According to DFT-r2SCAN, magnesium rhodium beryllium boride (Mg2RhBeB5) (Pbam) has an average volume per atom of 9.8 Å3/atom.
At the DFT-r2SCAN level, TlScW2O8 (C2/c) shows a mass density of 8.17 g cm⁻³, an energy above the convex hull of competing phases of -7 meV per atom and a cohesive energy per atom of 6.23 eV atom⁻¹.
According to r2SCAN+rVV10, As6CaIn5LaSr (P3m1) has an average volume per atom of 27.8 Å3/atom.
At the r2SCAN+rVV10 level, NbReO6 (P-421m) (no spin) shows a formation energy of -2.21 eV atom⁻¹.
According to DFT-r2SCAN, the (001) surface of Sr5Ir4As4Br2F4 (I4/mmm) has a workfunction of 4.07 eV.
According to RPBE, a (011)-oriented surface of Au-Al compound AuAl (Pnma) (slab: large) has a RPBE-calculated oxygen adsorption energy ΔE_O* of -0.81 eV.
According to DFT-r2SCAN, a (0001)-oriented Al2Hf2Ir3LiRu2SiZr surface (P3m1) (remark: may be polar) has a surface formation energy of 1.41 J/m2.
At the DFT-r2SCAN level, radium lutetium selenide (RaLu2Se4) (Pnma) shows an average volume per atom of 28.7 Å3/atom.
According to r2SCAN+rVV10, CsHfSbTe (R3m) has a theoretical electronic band gap of 0.00 eV.
According to DFT-r2SCAN, Ba4CsNb5O20W (Pmmm) has a mass density of 5.30 g cm⁻³, an energy above the convex hull of competing phases of 59 meV per atom and a cohesive energy per atom of 6.39 eV atom⁻¹.
According to DFT-r2SCAN, the Hf-Co-Cu-Sn compound HfCoCuSn (F-43m) has a largest atom-resolved magnetic moment of 0.84 μB, a μ0M of 0.00 T and an E(lowest non-FM order) − E(FM) of -31.9 meV per magnetic atom.
According to DFT-r2SCAN, Hf3Zr2Hg2C2N2 (R-3m) has a formation energy of -1.17 eV atom⁻¹.
At the r2SCAN+rVV10 level, the La-Zn compound La3Zn22 (I41/amd) shows a shear elastic modulus of 53 GPa and an elastic modulus of 132 GPa.
According to DFT-r2SCAN, copper gallium aluminum oxide (Cu7GaAl6O14) (C2/m) has a bulk modulus of 186 GPa.
At the DFT-HSE06 level, titanium tin oxide (TiSn2O6) (Cmm2) shows a theoretical electronic band gap of 3.71 eV.
According to DFT-r2SCAN, tin vanadium oxide (Sn3V4O16) (C2/m) has a magnetic moment per atom of 0.00 μB per atom.